DFT results

monoclinic YTaSe4 in No. 15 | MACE-MPA-0 (machine-learned potential) | enthalpy of formation -1.1 eV atom⁻¹
tetragonal SrHfPt in No. 129 | SevenNet-0 (machine-learned potential) (remark: doubtful: it relaxed to a cell whose proportions differ from the given one's by over 8%) | enthalpy of formation -0.7 eV atom⁻¹
Ba5ZnCd5 in Amm2 | r2SCAN | enthalpy of formation -0.3 eV atom⁻¹
trigonal Ti3TaIn2 in No. 164 | HSE06 (remark: doubtful: it includes the strain energy of another functional's geometry) | enthalpy of formation -0.2 eV atom⁻¹
monoclinic GdCoB2 in No. 9 | BEEF-vdW (remark: doubtful: it includes the strain energy of another functional's geometry) | enthalpy of formation -0.3 eV atom⁻¹
Sr4Zn3F14 in P-62m | PBEsol | enthalpy of formation -3.2 eV atom⁻¹
triclinic CuAg3Sn2S4Se2 in No. 1 | r2SCAN | enthalpy of formation -0.3 eV atom⁻¹
monoclinic Rh3CoRu4 in No. 10 | SevenNet-0 (machine-learned potential) | enthalpy of formation 0.1 eV atom⁻¹
LaPdAuGe2 in P4/nmm | HSE06 (remark: doubtful: it includes the strain energy of another functional's geometry) | enthalpy of formation -0.9 eV atom⁻¹
tetragonal TiRhPtAu in No. 119 | r2SCAN+SOC (remark: doubtful: it includes the strain energy of another functional's geometry) | enthalpy of formation -0.7 eV atom⁻¹
monoclinic Hg2Al3GaSe4 in No. 8 | r2SCAN | enthalpy of formation -0.6 eV atom⁻¹
cubic VMo in No. 227 | PET-OMat-S (machine-learned potential) | enthalpy of formation -0.1 eV atom⁻¹
Pd8GaGe2 in Immm | HSE06 | enthalpy of formation -0.6 eV atom⁻¹
orthorhombic Y2ScAu in No. 44 | PET-OMAD-S (machine-learned potential) | enthalpy of formation -0.4 eV atom⁻¹
monoclinic Cu4AlInS6 in No. 8 | BEEF-vdW (remark: doubtful: it includes the strain energy of another functional's geometry) | enthalpy of formation -0.5 eV atom⁻¹
cubic NbRhSb in No. 216 | MACE-MPA-0 (machine-learned potential) | enthalpy of formation -0.4 eV atom⁻¹
orthorhombic Pd3Te2 in No. 63 | HSE06 (remark: doubtful: it includes the strain energy of another functional's geometry) | enthalpy of formation -0.5 eV atom⁻¹
hexagonal AuInBi in No. 186 | rMS-RPBEl (remark: doubtful: it includes the strain energy of another functional's geometry) | enthalpy of formation -0.1 eV atom⁻¹
tetragonal HfNbCN in No. 99 | MACE-MPA-0 (machine-learned potential) | enthalpy of formation -1.1 eV atom⁻¹
orthorhombic BaCa2Zn11 in No. 71 | r2SCAN | enthalpy of formation -0.2 eV atom⁻¹
Cd2Zn3HgS5Te in P1 | PBEsol | enthalpy of formation -0.6 eV atom⁻¹
YB2C in Pbam | MS-B86bl (remark: doubtful: it includes the strain energy of another functional's geometry) | enthalpy of formation -0.6 eV atom⁻¹
CsRbBr2F2 in Cmcm | PET-MAD-S 1.6 (machine-learned potential) | enthalpy of formation -2.0 eV atom⁻¹
tetragonal Pt5Ag4 in No. 139 | SG4 (remark: doubtful: it includes the strain energy of another functional's geometry) | enthalpy of formation 0.0 eV atom⁻¹
PbSn5Se5S in Cm | LDA (remark: doubtful: it includes the strain energy of another functional's geometry) | enthalpy of formation -0.5 eV atom⁻¹
monoclinic PVS4 in No. 12 | r2SCAN+D3(BJ) (remark: doubtful: it includes the strain energy of another functional's geometry) | enthalpy of formation -0.7 eV atom⁻¹
monoclinic In3GaAl4Sb8 in No. 6 | vdW-DF2 | enthalpy of formation -0.2 eV atom⁻¹
rhombohedral Co8ZnCdSi6 in No. 146 | r2SCAN (remark: doubtful: it includes the strain energy of another functional's geometry) | enthalpy of formation -0.2 eV atom⁻¹
monoclinic ordered Mg0.5Cd0.5Te in No. 8 | MACE-MPA-0+D3(BJ) (machine-learned potential) | enthalpy of formation -0.6 eV atom⁻¹
monoclinic ordered Ti5Al0.5Ga0.5 in No. 12 | PBEsol (remark: doubtful: it relaxed to a cell whose proportions differ from the given one's by over 8%) | enthalpy of formation -0.2 eV atom⁻¹
orthorhombic BaSrAu2Sn2 in No. 44 | PET-MAD-S 1.6 (machine-learned potential) | enthalpy of formation -0.8 eV atom⁻¹
monoclinic Mg2Y6C in No. 12 | r2SCAN (remark: doubtful: it includes the strain energy of another functional's geometry) | enthalpy of formation -0.2 eV atom⁻¹